DFT results

DFT (PBEsol) gives the (101) surface of Y3AgZn2 (space group P4/mmm) (13.4 Å film) a surface energy per unit area of 1.40 J/m^2.

r2SCAN meta-GGA predicts that SrZn2 (10-10) (space group P63/mmc) (10.0 Å thick film) has an E_vac − EF of 2.39 eV.

r2SCAN meta-GGA predicts that AuCu3-type USn3 (111) (7.9 Å thick film) (remark: not the ground state; doubtful) has an E_vac − EF of 3.92 eV.

r2SCAN meta-GGA predicts that Mn2GaGe (110) (space group I4mm) (3.8 Å thick film) has a DOS near EF (about ±0.2 eV) of 0.395 states/eV per atom, a spin polarisation in the vicinity of the Fermi level of 18.77 % and a maximum local spin moment of 4.124 μ_B.

SG4 predicts that Sn substituting for Sb in Sc2Ti2BiSb (space group I4mm) (1 in 5) has a DOS near EF (about ±0.4 eV) of 1.127 states/eV per atom.

DFT (PBEsol) gives Mo3Cr (110) (space group P4/mmm) (6.5 Å thick film) an E_vac − EF of 4.77 eV.

MS2 predicts that a sheet of PoBiBr (space group P3m1) (1 layer) (remark: doubtful) has an E_vac − E_CBM of 3.91 eV.

optB88-vdW gives In3AsSb2 (010) (space group C2/m) (8.9 Å thick film) a theoretical band gap Eg of 0.00 eV.

r2SCAN meta-GGA gives the (100) surface of Na2PdSe2 (space group Cmc21) (7.4 Å film) an E_vac − E_CBM of 3.30 eV.

WC gives La2Au3Cu (space group Pmm2) a DOS near EF (about ±0.4 eV) of 0.701 states/eV per atom.

v2-sregTM predicts that the (001) surface of TaNb2Mo2Si10 (space group Fmmm) (11.4 Å film) has a theoretical band gap Eg of 0.00 eV.

DFT (PBEsol) gives a (110) slab of WRh8 (roughly 11 Å in thickness, a {100} face of the cubic parent, outermost rhodium substituted with palladium) a mean distance to the closest neighbouring atom of 2.636 Å, a thickness d from the bottommost to the topmost atom of 9.545 Å and a nearest-neighbor distance between a substituted site and the rest of the film of 2.673 Å.

r2SCAN meta-GGA predicts that CsKIn2Pb2 (space group P4mm) (remark: doubtful) has a DOS near EF (about ±0.4 eV) of 0.191 states/eV per atom.

r2SCAN meta-GGA gives Cr on the Ge site in LT-TiPtGe (site fraction 1/8) a total spin moment per cell of 2 μ_B and a maximum local spin moment of 3.213 μ_B.

DFT (PBEsol) predicts that Co on the Ag site in AgNCO (space group R-3) (with 8.33% cobalt) (remark: doubtful) has a theoretical max. energy gap near EF of 0.861 eV.

PET-OMAD-S (machine-learned potential) predicts that Sc2PBi (space group R-3m) has an atomic volume of 21.7 Å³/atom.

HSE03 predicts that a (010) slab of TiRh2 (≈12 Å thick, Ti → Hf substitution at the outermost Ti sites) has an E_vac − EF of 4.70 eV.

r2SCAN meta-GGA predicts that MgCu2Zn4 (0001) (space group R-3m) (18.5 Å thick film) has a DOS near EF (about ±0.2 eV) of 0.262 states/eV per atom.

DFT-LDA gives SbSe (space group C2/m) a formation energy of -0.13 eV atom⁻¹.

DFT (PBEsol) gives a neutral Pd vacancy (11-fold site) in Pd5SnSe (space group P4/mmm) (28-atom cell, from the pure elements) a formation energy E_f of 0.48 eV.

MS-B86bl gives a neutral Al vacancy (site 1 of 5) in Ag5Al7 (space group Pm) (24-atom supercell) a DOS near EF (about ±0.4 eV) of 0.310 states/eV per atom.

r2SCAN meta-GGA predicts that the (11-20) face of lead metastannate (PbSnO3) (space group R-3) (10.9 Å thick film) has a surface energy per unit area of 0.76 J/m^2.

rVV10 predicts that Hf2TaSe6 (space group C2/m) has a formation energy of -1.06 eV atom⁻¹.

r2SCAN0 predicts that Hg3ZnS4 (space group P-43m) has a theoretical max. energy gap near EF of 1.844 eV and a theoretical energy of the lowest unoccupied state relative to the highest occupied state of 1.844 eV.